Within DFT (r2SCAN), Ge2RuO6 (space group Pbcn, No. 60) is found to have a largest atomic moment of 1.14 μB, a magnetisation of 0.00 T and a lead of parallel spins over the best other order of -10.4 meV per magnetic atom.
Within r2SCAN+U, Ni2CoMoO6 (space group Pc, No. 7) is found to have a largest atomic moment of 2.47 μB, a magnetisation of 0.00 T and a lead of parallel spins over the best other order of -31 meV per magnetic atom.
Within DFT (r2SCAN), BiMnSiO5 (space group C2/c, No. 15) is found to have a largest atomic moment of 3.17 μB, a magnetisation of 0.00 T and a lead of parallel spins over the best other order of -4.5 meV per magnetic atom.
Within DFT-PBEsol, MgNi3Pd4 (space group P4/mmm, No. 123) (remark: the magnetic order is undecided) is found to have a largest atomic moment of 0.71 μB, a magnetisation of 0.25 T, a size of the spin polarisation at Fermi level of 42 % and a lead of parallel spins over the best other order of 0.0 meV per magnetic atom.
Within hybrid DFT (HSE06), BiNbReO6 (space group Pna21, No. 33) is found to have a largest atomic moment of 1.42 μB, a magnetisation of 0.00 T and a lead of parallel spins over the best other order of -28 meV per magnetic atom.
Within r2SCAN+U, Mg3Ti4O8 (space group Immm) is found to have a largest atomic moment of 0.94 μB, a magnetisation of 0.00 T, a size of the spin polarisation at Fermi level of 0.00 % and a lead of parallel spins over the best other order of -116 meV per magnetic atom.
Within DFT-PBEsol, TiCoPd2 (space group P4/mmm, No. 123) is found to have a largest atomic moment of 0.99 μB, a magnetisation of 0.17 T, a size of the spin polarisation at Fermi level of 86 % and a lead of parallel spins over the best other order of 29 meV per magnetic atom.
Within hybrid DFT (HSE06), Fe3Ga5O12 (space group P-3m1, No. 164) is found to have a largest atomic moment of 4.11 μB, a magnetisation of 0.00 T and a lead of parallel spins over the best other order of -188 meV per magnetic atom.
Within DFT (r2SCAN), Rb2ThIrO6 (space group P63mc, No. 186) (remark: the magnetic order is undecided) is found to have a largest atomic moment of 1.13 μB and a magnetisation of 0.00 T.
Within r2SCAN+rVV10, Mn2InTiTe5 (space group P3, No. 143) (remark: the magnetic order is undecided) is found to have a largest atomic moment of 4.30 μB, a magnetisation of 0.06 T, a size of the spin polarisation at Fermi level of 16 % and a lead of parallel spins over the best other order of -234 meV per magnetic atom.
ZrTi5V2Mn4C2 (space group I-4m2) was studied in DFT (r2SCAN), where its largest atomic moment equals 3.00 μB, its magnetisation equals 0.27 T and its size of the spin polarisation at Fermi level equals 33 %.
MnScF7 (space group Imma) was studied in r2SCAN+U, where its largest atomic moment equals 2.40 μB, its magnetisation equals 0.00 T and its lead of parallel spins over the best other order equals -1 meV per magnetic atom.
CoNb4SiTe2Se2 (space group Ibam) was studied in r2SCAN+rVV10, where its largest atomic moment equals 1.58 μB, its magnetisation equals 0.00 T, its size of the spin polarisation at Fermi level equals 0.00 % and its lead of parallel spins over the best other order equals -10 meV per magnetic atom.
FeIr5 (space group Cmmm, No. 65) was studied in DFT (r2SCAN), where its largest atomic moment equals 3.19 μB, its magnetisation equals 0.00 T, its size of the spin polarisation at Fermi level equals 0.00 % and its lead of parallel spins over the best other order equals -102 meV per magnetic atom.
Within DFT (r2SCAN), Y4MnN5 (space group Cmcm, No. 63) (remark: the magnetic order is undecided) is found to have a largest atomic moment of 3.38 μB and a magnetisation of 0.00 T.
Th2VMn3 (space group P63/mmc, No. 194) was studied in r2SCAN+rVV10, where its largest atomic moment equals 3.60 μB, its magnetisation equals 0.00 T and its size of the spin polarisation at Fermi level equals 0.00 %.
Within DFT (r2SCAN), Zr3Co5Ni16 (space group P-43m, No. 215) is found to have a largest atomic moment of 2.19 μB, a magnetisation of 0.60 T, a size of the spin polarisation at Fermi level of 66 % and a lead of parallel spins over the best other order of 42 meV per magnetic atom.
Within r2SCAN+U+rVV10, BiNi3O6 (space group Pc, No. 7) (remark: the magnetic order is undecided) is found to have a largest atomic moment of 1.70 μB, a magnetisation of 0.11 T, a size of the spin polarisation at Fermi level of 100 % and a lead of parallel spins over the best other order of -6 meV per magnetic atom.
Within r2SCAN+rVV10, ScMn3P3 (space group Cm, No. 8) is found to have a largest atomic moment of 3.82 μB, a magnetisation of 0.20 T, a size of the spin polarisation at Fermi level of 3 % and a lead of parallel spins over the best other order of -100 meV per magnetic atom.
RuV2O6 (space group P21) was studied in r2SCAN+U, where its largest atomic moment equals 0.82 μB and its magnetisation equals 0.00 T.
Ti2MnIn (space group P4/mmm, No. 123) was studied in DFT (r2SCAN), where its largest atomic moment equals 2.57 μB, its magnetisation equals 0.00 T, its size of the spin polarisation at Fermi level equals 0.00 % and its lead of parallel spins over the best other order equals -5 meV per magnetic atom.
Cd3Fe9O16 (space group Cc, No. 9) was studied in r2SCAN+U (remark: the magnetic order is undecided), where its largest atomic moment equals 4.00 μB, its magnetisation equals 0.00 T and its lead of parallel spins over the best other order equals -64.2 meV per magnetic atom.
Within r2SCAN+U, MnAuF3 (space group P1, No. 1) (remark: the magnetic order is undecided) is found to have a largest atomic moment of 4.18 μB, a magnetisation of 0.59 T, a size of the spin polarisation at Fermi level of 36 % and a lead of parallel spins over the best other order of -2 meV per magnetic atom.
Eu3Dy2Si3 (space group Pnma) was studied in DFT (r2SCAN) (remark: 4f moments left out; the magnetic order is undecided), where its largest atomic moment equals 6.77 μB, its magnetisation equals 1.15 T, its size of the spin polarisation at Fermi level equals 84 % and its lead of parallel spins over the best other order equals 2 meV per magnetic atom.
Within r2SCAN+rVV10, Eu(SH)Br (space group P63mc, No. 186) (remark: the magnetic order is undecided) is found to have a largest atomic moment of 6.85 μB, a magnetisation of 0.79 T and a lead of parallel spins over the best other order of 0.0 meV per magnetic atom.
Within DFT (r2SCAN), TaMn2Fe6 (space group I41/amd) is found to have a largest atomic moment of 3.54 μB, a magnetisation of 1.97 T, a size of the spin polarisation at Fermi level of 54 % and a lead of parallel spins over the best other order of 68 meV per magnetic atom.
Bi2ZnFe2O7 (space group P21) was studied in r2SCAN+rVV10, where its largest atomic moment equals 3.61 μB, its magnetisation equals 0.00 T and its lead of parallel spins over the best other order equals -158.9 meV per magnetic atom.
Ni11Ir (space group P4/nmm, No. 129) was studied in DFT (r2SCAN) (remark: the magnetic order is undecided), where its largest atomic moment equals 0.84 μB, its magnetisation equals 0.74 T, its size of the spin polarisation at Fermi level equals 70 % and its lead of parallel spins over the best other order equals 0.0 meV per magnetic atom.
Within DFT (r2SCAN), Fe2RuAl3 (space group P4/mmm, No. 123) is found to have a largest atomic moment of 2.16 μB, a magnetisation of 0.00 T, a size of the spin polarisation at Fermi level of 0.00 % and a lead of parallel spins over the best other order of -67 meV per magnetic atom.
Within r2SCAN+U+rVV10, CoTa2O7 (space group C2/m, No. 12) is found to have a largest atomic moment of 0.88 μB, a magnetisation of 0.00 T and a lead of parallel spins over the best other order of -4 meV per magnetic atom.
BaMnSbSe4 (space group Pnnm, No. 58) was studied in DFT (r2SCAN), where its largest atomic moment equals 4.14 μB, its magnetisation equals 0.00 T and its lead of parallel spins over the best other order equals -118 meV per magnetic atom.
Within DFT (r2SCAN), NbCoAs (space group Pnma, No. 62) is found to have a largest atomic moment of 0.84 μB, a magnetisation of 0.23 T, a size of the spin polarisation at Fermi level of 6 % and a lead of parallel spins over the best other order of 23 meV per magnetic atom.